Computed values

Task: estimate the DFT (r2SCAN) result for the 193Ir Mössbauer resonance in Hf3Fe2Ir (space group P4/mmm).
Answer: Ir Mössbauer isomer shift with respect to iridium metal 1.19 mm/s

Task: estimate the DFT (r2SCAN) result for Ni2GaAl4 (space group R-3m).
Answer: average volume per atom 15.7 A^3/atom

Task: estimate the r²SCAN+rVV10 result for BeGeCl4 (space group Cmcm).
Answer: enthalpy of formation -1.27 eV/atom

Task: estimate the DFT (r2SCAN) result for Sr2Y2Ge2O (space group I4/mmm).
Answer: G-modulus 44.1 GPa, Young's modulus (Y) 106 GPa, ν 0.20, density 4.79 g/cc, bulk modulus 58.5 GPa and universal anisotropic index 0.32

Task: estimate the DFT (r2SCAN) result for Ba6SrIn2 (space group C2/m).
Answer: stiffness matrix element C44 9.5 GPa, stiffness matrix element C55 3.0 GPa, stiffness matrix element C66 11.1 GPa, stiffness matrix element C15 0.0 GPa, stiffness matrix element C25 -0.9 GPa and stiffness matrix element C35 0.5 GPa

Task: estimate the r²SCAN+rVV10 result for Li2Pd(OH)6 (space group P-3).
Answer: mean Bader effective charge QB of Li 0.91 e, mean Bader effective charge QB of Pd 1.53 e, mean Bader effective charge QB of O -1.15 e and mean Bader effective charge QB of H 0.60 e

Task: estimate the DFT (r2SCAN) result for Ba5Sr12Ca (space group Cmmm).
Answer: nearest-neighbour Sr–Sr distance 4.13 Å, minimum Sr–Ca interatomic distance 4.19 Å and minimum Ba–Sr interatomic distance 4.20 Å

Q: What does r²SCAN+U give for CrTi3V2(PO4)6 (space group R3)?
A: The occupation n_3p per P atom is 1.0, the P 3p-band center vs. VBM (occupied states) is -7.78 eV, the occupation n_2p per O atom is 5.0 and the O 2p-band center vs. VBM (occupied states) is -5.53 eV.

Q: What does DFT (r2SCAN) give for Rb3CaAs2O6 (space group P-3m1)?
A: The 3d-projected local density of states at the Fermi level per eV per calcium atom is 0.18, the 4s-projected local density of states at the Fermi level per eV per arsenic atom is 0.30, the 4p-projected local density of states at the Fermi level per eV per arsenic atom is 0.45 and the 2p-projected local density of states at the Fermi level per eV per oxygen atom is 0.42.

Task: estimate the DFT (r2SCAN) result for HfTiPd (space group P4/mmm).
Answer: ε″ (interband, 0.5 eV) 43, ε″ (interband, 0.75 eV) 41, ε″ (interband, 1 eV) 31, ε″ (interband, 1.25 eV) 29, ε″ (interband, 1.5 eV) 33 and ε″ (interband, 2 eV) 30

Task: estimate the r²SCAN+U+rVV10 result for Fr3Mn2Cl8 (space group C2/m).
Answer: electric field gradient (EFG) Vzz at manganese nuclei -1.49 ×10²¹ V/m², (Vxx − Vyy)/Vzz at the Mn site 0.71, unsigned quadrupole coupling constant (QCC) of Mn 11.9 MHz and highest-frequency Mn NQR line 3.31 MHz

Q: What does DFT (r2SCAN) give for Sc3Pd2CuAl3 (space group P-62m)?
A: The electric field gradient (EFG) Vzz at scandium nuclei is 1.71 ×10²¹ V/m², the (Vxx − Vyy)/Vzz at the Sc site is 0.27, the unsigned quadrupole coupling constant (QCC) of Sc is 9.12 MHz, the highest-frequency Sc NQR line is 1.94 MHz, the electric field gradient (EFG) Vzz at palladium nuclei is 15.4 ×10²¹ V/m² and the (Vxx − Vyy)/Vzz at the Pd site is 0.00.